Computed values

| crystal | symmetry | system | functional | calculated band gap [eV] |
|---|---|---|---|---|
| Al3As2Sb | I-4m2 | at 4 GPa | HSE06 | 1.69 |
| TaV2S5Se | P3m1 | - | HSE06+D3(BJ) | 0.00 |